crystal & case & method & result \\
\hline
polar Pca2₁ HfO$_2$ with cation-site fractions of 6.25% Sc and 6.25% P & no applied stress, one SQS realization with cell contents Hf$_{28}$Sc$_2$P$_2$O$_{64}$ & r2SCAN+rVV10 & volume per cation site 33.20 Å³; mean polar displacement of the anions from their fluorite sites 0.213 Å \\
antipolar Pbca-Hf$_{0.5}$Zr$_{0.5}$O$_2$ with 12.5% of the host cations replaced by yttrium and 6.25% by tungsten & no applied stress, one SQS realization with cell contents Hf$_{13}$Zr$_{13}$Y$_4$W$_2$O$_{64}$ & r2SCAN+rVV10 & volume per cation site 33.77 Å³ \\
Ti-doped polar orthorhombic ZrO$_2$ (Pca2₁) with Ti on 12.5% of cation sites & polar-phase (001) in-plane lattice, ε$_∥$ = -2%, this phase in its lowest-energy epitaxial orientation, single quasirandom Zr$_{28}$Ti$_4$O$_{64}$ supercell & r2SCAN+rVV10 & volume per cation site 33.44 Å³; mean in-plane stress (positive if tensile) 0.2 GPa \\
ZrO$_2$ in the polar orthorhombic Pca2_1 phase & film orientation (011), biaxial strain 0%, switching mode uniform, path via tetragonal & r2SCAN+rVV10 & volume per cation site (at the transition state) 34.06 Å³; theoretical band gap (at the transition state) 4.7 eV \\
polar orthorhombic (Pca21) ZrO2 with Sc on 6.25% of the cation sites and H on 3.12% of the anion sites & stress-free, one quasi-random Zr30Sc2O62H2 cell, uniform polarization reversal through the tetragonal structure & r2SCAN+rVV10 & volume per cation site (at the transition state) 33.82 Å³; theoretical band gap (at the transition state) 4.5 eV \\
zinc-blende-type GaN alloyed with Mg and Sn at cation fractions of 12.5% and 12.5%, respectively & no applied stress, one SQS realization with cell contents Ga$_{36}$Mg$_6$Sn$_6$N$_{48}$ & r2SCAN+rVV10 & volume per cation site 23.83 Å³ \\
polar Pca2₁ Hf$_{0.5}$Zr$_{0.5}$O$_2$ with cation-site fractions of 6.25% Sc and 3.12% W & stress-free, one Zr$_{15}$Hf$_{14}$Sc$_2$WO$_{64}$ SQS, homogeneous ferroelectric reversal, oxygen shifting across the cation planes via the Pbcm phase & r2SCAN+rVV10 & volume per cation site (at the transition state) 32.55 Å³; theoretical band gap (at the transition state) 2.9 eV \\
O-deficient orthorhombic Pca2_1 HfO$_2$ with uncompensated vacancies on 1.56% of the O sites & (001) film at 0% biaxial strain, Hf32O63 cell, lowest unconstrained path found for polarization reversal in 32 formula units & r2SCAN+rVV10 & volume per cation site (at the transition state) 33.03 Å³; theoretical band gap (at the transition state) 2.3 eV \\